DFT results

Y6TaNbO14 (C2/m, No. 12), V_Y⁰ center (site 3 of 3), simulation box of 44 atoms / PBEsol (remark: doubtful: the moment doesn't fit the electron count, so bands are partly filled on this k-mesh) / computed widest gap near the Fermi level: 2.925 eV / computed gap between filled and empty levels: 0.000 eV
Ba2ZnO2Cl2 (C2/m, No. 12), V_Zn⁰ center, simulation box of 28 atoms / DD-r2SCANH (remark: doubtful) / computed widest gap near the Fermi level: 4.865 eV
Rb2LiLuCl6 (Fm-3m, No. 225), V_Li⁰ center, simulation box of 40 atoms / HSE06 (remark: doubtful: the moment doesn't fit the electron count, so bands are partly filled on this k-mesh) / computed widest gap near the Fermi level: 6.663 eV / computed gap between filled and empty levels: 0.000 eV / net spin moment of the cell: 0.776 μB / largest spin moment on one atom: 0.067 μB
ordered GaP0.5As0.5 (P1, No. 1), V_As⁰ center (site 1 of 4), simulation box of 32 atoms / r²SCAN / computed widest gap near the Fermi level: 0.522 eV / computed gap between filled and empty levels: 0.000 eV; vs measured: undoped GaP0.5As0.5 (alloy, F-43m): band gap 2.05 eV